Y$_{2}$Co$_{3}$Al$_{9}$ (space group Cmcm) by r2SCAN → mean atoms-in-molecules (AIM) charge on Y 1.47 e, mean atoms-in-molecules (AIM) charge on Co -3.52 e, mean atoms-in-molecules (AIM) charge on Al 0.85 e
NaCeS2 (space group R-3m) by r2SCAN → mean atoms-in-molecules (AIM) charge on Na 0.87 e, mean atoms-in-molecules (AIM) charge on Ce 1.88 e, mean atoms-in-molecules (AIM) charge on S -1.37 e
Co2PdNb4Se12 (space group C2/m) by r2SCAN+rVV10 → mean atoms-in-molecules (AIM) charge on Co 0.25 e, mean atoms-in-molecules (AIM) charge on Pd 0.10 e, mean atoms-in-molecules (AIM) charge on Nb 1.62 e, mean atoms-in-molecules (AIM) charge on Se -0.59 e
CsPu$_{2}$Cl$_{11}$ (space group Ibam) by r2SCAN+U → mean atoms-in-molecules (AIM) charge on Cs 0.92 e, mean atoms-in-molecules (AIM) charge on Pu 2.31 e, mean atoms-in-molecules (AIM) charge on Cl -0.50 e
KZn4(PO4)3 (space group Pccn, No. 56) by r2SCAN → mean atoms-in-molecules (AIM) charge on K 0.89 e, mean atoms-in-molecules (AIM) charge on Zn 1.40 e, mean atoms-in-molecules (AIM) charge on P 3.88 e, mean atoms-in-molecules (AIM) charge on O -1.51 e
L12 Ni$_{3}$Ga by r2SCAN → mean atoms-in-molecules (AIM) charge on Ni -0.15 e, mean atoms-in-molecules (AIM) charge on Ga 0.46 e
Ba2As2Se5 (space group Cc) by r2SCAN+rVV10 → mean atoms-in-molecules (AIM) charge on Ba 1.49 e, mean atoms-in-molecules (AIM) charge on As 0.52 e, mean atoms-in-molecules (AIM) charge on Se -0.80 e
CsKHgS$_{2}$ (space group Cmme) by r2SCAN+rVV10 → mean atoms-in-molecules (AIM) charge on Cs 0.82 e, mean atoms-in-molecules (AIM) charge on K 0.78 e, mean atoms-in-molecules (AIM) charge on Hg 0.31 e, mean atoms-in-molecules (AIM) charge on S -0.96 e